DFT results

| Crystal | Space group | Functional | me* [m_e] | measured |
|---|---|---|---|---|
| disilicon dinitride oxide | Cmc2₁ | r2SCAN, without spin-orbit coupling, over all directions | 0.47 | - |
| open-framework silicon (Si24) | - | r2SCAN, without spin-orbit coupling, over all directions | 0.32 | Si (phase not stated): electron mass = 0.19 m_e (smallest effective mass) |